First-principles data

Within DFT-r2SCAN, glassy tungsten-yttrium-aluminum-tantalum (51 at.% W, 20 at.% Y, 17 at.% Al and 12 at.% Ta) (remark: a learned potential made the glass; some cells are partly ordered; this method failed its lab check) is found to have a total thermal conductivity at 300 K of 4.35 W/(m K), an electronic thermal conductivity at 300 K of 3.91 W/(m K) and a vibrational thermal conductivity at 300 K of 0.44 W/(m K).

Within r2SCAN+rVV10, amorphous In72Ga12Sn9Zn7 oxide (remark: a learned potential made the glass) is found to have a harmonic heat capacity (500 K) of 0.436 J/(g K) and a harmonic heat capacity (600 K) of 0.448 J/(g K).

Zr28.8Al5.5O65.8 glass was studied in r2SCAN+rVV10 (remark: a learned potential made the glass; this method failed its lab check; its conductivities tend to be low), where its Allen-Feldman thermal conductivity at 300 K equals 1.04 W/(m K) and its thermal diffusivity at 300 K equals 0.416 mm²/s.

germanium-tellurium-sulfur glass (35 at.% Ge, 15 at.% Te and 50 at.% S) was studied in r2SCAN+rVV10 (remark: a learned potential made the glass), where its electronic dielectric constant equals 6.37 and its static dielectric constant equals 10.6.

Hf19.5Sc16.6O63.9 glass was studied in r2SCAN+rVV10 (remark: a learned potential made the glass; this method failed its lab check; its conductivities tend to be low), where its Allen-Feldman thermal conductivity (600 K) equals 1.06 W/(m K).

Al17.1Nb12Ti5.1O65.8 glass was studied in r2SCAN+rVV10 (remark: a learned potential made the glass; this method failed its lab check; its conductivities tend to be low), where its Allen-Feldman thermal conductivity (600 K) equals 1.27 W/(m K).

Within r2SCAN+rVV10, amorphous Ge25Si11Se64 (remark: a learned potential made the glass; this method failed its lab check; its conductivities tend to be low) is found to have a Allen-Feldman thermal conductivity (600 K) of 0.156 W/(m K).

Nb20.6Ti9.3O70.1 glass was studied in r2SCAN+rVV10 (remark: a learned potential made the glass), where its harmonic heat capacity (500 K) equals 0.630 J/(g K) and its harmonic heat capacity (600 K) equals 0.653 J/(g K).

Within r2SCAN+rVV10, In17.8Sn13.4Si5.1O63.7 glass (remark: a learned potential made the glass; this method failed its lab check; its conductivities tend to be low) is found to have a Allen-Feldman thermal conductivity (600 K) of 0.804 W/(m K).

Within DFT-r2SCAN, B16.4Zn12Si11.6O59.9 glass (remark: a learned potential made the glass) is found to have a static dielectric constant of 6.076.

phosphorus-selenium glass (12 at.% P and 88 at.% Se) was studied in r2SCAN+rVV10 (remark: a learned potential made the glass), where its electronic dielectric constant equals 7.60 and its static dielectric constant equals 10.2.

Pb14La5.4Te19.5O61.1 glass was studied in r2SCAN+rVV10 (remark: a learned potential made the glass), where its mean Born charge (La) equals 4.34 e, its mean Born charge (O) equals -2.21 e, its mean Born charge (Pb) equals 3.09 e and its mean Born charge (Te) equals 3.54 e.

Hf29.8Sc2.8Si2.5O57.1N7.8 glass was studied in r2SCAN with HSE06's shift (remark: a learned potential made the glass), where its computed Tauc gap equals 4.366 eV and its refractive index at 633 nm equals 2.165.

Ti13.3Nb3.6Bi2.7Te13.6O66.8 glass was studied in r2SCAN+rVV10 (remark: a learned potential made the glass; this method failed its lab check; its conductivities tend to be low), where its Allen-Feldman thermal conductivity (600 K) equals 0.789 W/(m K).

amorphous C85B10Si5 at 3.046 g/cm³ was studied in r2SCAN+rVV10 (remark: a learned potential made the glass; this method failed its lab check; its conductivities tend to be low), where its Allen-Feldman thermal conductivity (600 K) equals 2.93 W/(m K).

germanium-antimony-tellurium-selenium glass (28 at.% Ge, 5 at.% Sb, 24 at.% Te and 43 at.% Se) was studied in r2SCAN+rVV10 (remark: a learned potential made the glass), where its density equals 4.80 g/cm³.